Computed values

t-Hf0.5Zr0.5O2 (112) slab in vacuum (P42/nmc, 3 cation layers), Miller indices refer to a 3.6 × 3.6 × 5.2 Å cell, alternating Hf and Zr planes, clean surfaces, symmetry-constrained | r2SCAN+rVV10 (remark: not checked against measurements; keeps its phase only while its symmetry is held) | ⟨d_M–O⟩ for surface μ_2-O: 2.02 Å | avg. Bader charge of surface O (CN = 2): -1.27 e
a free-standing (210) film of 7 cation layers cut from antipolar orthorhombic (Pbca) ZrO2, indexed on a 10.1 × 5.3 × 5.1 Å cell, bare | r2SCAN+rVV10 (remark: not checked against measurements) | mean bond length of oxygen with 2 cation neighbours on the face of lower vacuum level E_vac: 2.00 Å | mean net Bader charge of O with 2 nearest-neighbor cations at the face with the lower E_vac: -1.25 e | mean bond length of oxygen with 3 cation neighbours on the face of lower vacuum level E_vac: 2.12 Å | mean net Bader charge of O with 3 nearest-neighbor cations at the face with the lower E_vac: -1.32 e
a free-standing (111) film of 8 cation layers cut from polar orthorhombic (Pca21) HfO2, polar axis c, in-plane lattice relaxed, with areas as cut, bare | r2SCAN+rVV10 (remark: not checked against measurements) | avg. O bond length (O CN = 2, negative polar face): 1.98 Å | average net Bader charge of O with 2 cation neighbors at the P− surface: -1.25 e | avg. O bond length (O CN = 3, negative polar face): 2.12 Å | average net Bader charge of O with 3 cation neighbors at the P− surface: -1.33 e | avg. O bond length (O CN = 4, negative polar face): 2.18 Å | average net Bader charge of O with 4 cation neighbors at the P− surface: -1.33 e
isolated TiO2(001) slab of 2 cation planes built from the α-PbO2-like Pbcn phase, pristine surface, indexed using lattice parameters 4.5, 5.5 and 4.9 Å | r2SCAN+rVV10 (remark: not checked against measurements; the film left that phase as it relaxed, and what it became depends on the search) | ⟨d_M–O⟩ for surface μ_2-O: 1.82 Å | avg. Bader charge of surface O (CN = 2): -1.09 e | ⟨d_M–O⟩ for surface μ_3-O: 2.00 Å | avg. Bader charge of surface O (CN = 3): -1.19 e